Calculated properties

At the PET-OMat-S (machine-learned potential) level, a (1 1 0)-oriented Ti<sub>2</sub>Mo<sub>2</sub>Rh surface [I4/mmm, No. 139] (6.6 Å slab) shows a surface formation energy of 2.33 J m-2. According to rev-vdW-DF2, a (0 0 1)-oriented LaIrIn<sub>2</sub> surface [Cmcm, No. 63] (12.2 Å slab) (remark: doubtful: it includes the strain energy of another functional's geometry) has a surface formation energy of 1.18 J m-2.